{"formula": "In2PbCl6", "sg": "R3", "xc": "vdW-DF3-opt2", "volume [Å³/atom]": 28}
{"formula": "TaSi5C6", "sg": "P3m1", "xc": "MS-B86bl", "volume [Å³/atom]": 11}
{"formula": "TaPt", "sg": "P4/nmm", "xc": "r2SCAN", "volume [Å³/atom]": 17}
{"formula": "GaAlB2As4", "sg": "Amm2", "xc": "MS2", "volume [Å³/atom]": 18}